Calculations on orthorhombic Pb5Bi3 (Cmmm) with r2SCAN+rVV10 yield an a-axis plasma frequency of 6.80 eV, a b-axis plasma frequency of 6.57 eV, an ω_p (E ∥ c) of 7.18 eV and a maximum directional plasma frequency ω_p,max of 7.18 eV.

Calculations on orthorhombic NbZnSi (Cmcm) with r2SCAN+D4, with independent particles yield a film k at 365 nm of 2.87 and a thin-film refractive index (n) at λ = 365 nm of 3.27.

Calculations on tetragonal RbTeO3 (I4mm) with DFT-HSE06 yield a calculated minimum direct band gap of 2.58 eV.

With DFT-r2SCAN, we obtain for hexagonal Bi4ZnSi3O13 (P6_3) a formation energy from the elements of -2.07 eV/atom.

With DFT-r2SCAN, we obtain for tetragonal RuOs2Al2Ge3(110) surface (P-4n2) (remark: may be polar) a γ_surf of 2.11 J/m2.

With r2SCAN+U, we obtain for the (100) surface of LiFe2AlRh2O8 (P43212) a γ_surf of 1.58 J/m2.

With DFT (LDA), we obtain for cubic boron nitride (F-43m) an e_33,max of 0.83 C/m², a highest longitudinal piezoelectric charge constant of 0.9 pC/N, a highest longitudinal piezoelectric g constant of 14.4 mV m/N, a maximum shear piezoelectric coefficient of 1.5 pC/N, a d_h of 0.0 pC/N and a maximum thickness-mode coupling k_t² for longitudinal bulk acoustic waves of 1.1 %.

Calculations on α-quartz SiO2 (P3221) with DFT-r2SCAN yield an energy released on reaction with ice of 0.00 eV per molecule and a mass of H₂O taken up from ice in the first step relative to the material's initial mass of 0.00 %.

With r2SCAN+U+rVV10, we obtain for NiAl2O4 (Imma) a density of 4.53 g cm⁻³ and an energy relative to competing phases of 20 meV per atom. Experimentally, NiAl2O4 (spinel, Fd-3m) has a density of 4.45 g/cm³.

Calculations on Ba4AlNbO8 (Cmmm) with DFT-r2SCAN yield a lattice thermal conductivity along the most conductive direction at room temperature (r2SCAN) of 5.91 W m⁻¹ K⁻¹.

With DFT-r2SCAN, we obtain for tetragonal Mg2Hg(101) surface (P4/nmm) a work function Φ of 3.46 eV.

Calculations on NpMn2 (Fd-3m) with DFT-r2SCAN yield a density of 11.14 g cm⁻³, an energy relative to competing phases of 41 meV per atom, an E_coh of 3.63 eV/atom and a D(E_F) of 1.01 per eV per atom.

With DFT-r2SCAN, we obtain for SrCoN (P4/mmm) a density of 5.12 g cm⁻³, an energy relative to competing phases of -9 meV per atom and an E_coh of 4.37 eV/atom.

With r2SCAN+rVV10, we obtain for tetragonal RbNaAl2Te4 (P4/mcc) a bulk modulus of 24 GPa.

Calculations on white tin (elemental tin) with the Boltzmann equation for a metal (on r2SCAN's electron-phonon coupling, with PBEsol's spin-orbit correction) yield an electron λ_mfp (300 K, r2SCAN, any SOC correction applied) of 8.6 nm, a phonon contribution to the electrical resistivity at room temperature at the r2SCAN level, with any spin-orbit coupling (SOC) correction included of 11.26 μΩ·cm, a r2SCAN resistivity of a square wire of width 8 nm at room temperature, including any spin-orbit correction of 13.9 μΩ·cm, a Drude relaxation time at room temperature of 5.5 fs, a r2SCAN electrical resistivity anisotropy ratio (max/min, including any SOC correction) of 1.68 and a r2SCAN electron-phonon resistivity at room temperature in the lowest-resistivity direction, including any SOC correction of 9.74 μΩ·cm.

With DFT-r2SCAN, we obtain for rhombohedral Au3Sn4 (R-3m) a calculated band-gap energy of 0.00 eV.

With DFT-HSE06, we obtain for orthorhombic Cs2CuP (Cmcm) (temperature: 300) a highest principal lattice thermal conductivity at room temperature from the Peierls–Boltzmann equation with the HSE06 hybrid functional of 0.66 W m⁻¹ K⁻¹, a mean phonon thermal conductivity κ_ph at room temperature for isotopically pure material (Boltzmann transport, HSE06) of 0.53 W m⁻¹ K⁻¹, a 4ph share of the total scattering rate of heat-carrying phonons at room temperature (HSE06 phonon BTE) of 16.0 %, a phonon mean free path at 50% cumulative lattice thermal conductivity at room temperature (BTE, HSE06) of 3.9 nm, an a-axis lattice thermal conductivity at room temperature (BTE, HSE06) of 0.47 W m⁻¹ K⁻¹ and a κ_lat along the b axis at room temperature from the phonon Boltzmann equation in HSE06 of 0.46 W m⁻¹ K⁻¹.

Calculations on pyrite-type lead(IV) oxide with DFT-r2SCAN yield a formation energy from the elements of -0.92 eV/atom. When PbO2 (tetragonal, P42/mnm) is measured, the formation enthalpy is -0.957 eV/atom.

With DFT-r2SCAN, we obtain for rhombohedral Li3SnSb3Te7 (R3) a formation energy from the elements of -0.47 eV/atom.

Calculations on tetragonal Ho14Ni3Ga3 (P4_2/nmc) with r2SCAN, from the Fermi surface yield a ⟨ω_p⟩ of 1.24 eV.

With DFT-r2SCAN, we obtain for the (01-12) surface of Tc3N2 (R-3m) a work function Φ of 4.77 eV.

With DFT-r2SCAN, we obtain for cubic LiPdAg6 (Fm-3m) (spin-orbit: if heavy) a r2SCAN resistivity of a square wire of width 8 nm at room temperature, including any spin-orbit correction of 23.0 μΩ·cm.

With DFT-r2SCAN, we obtain for orthorhombic Ge2ON2 (Cmc2_1) a magnetic moment per atom of 0.00 Bohr magnetons per atom.

Calculations on monoclinic Te8S (C2) with DFT-r2SCAN yield a formation energy from the elements of 0.02 eV/atom.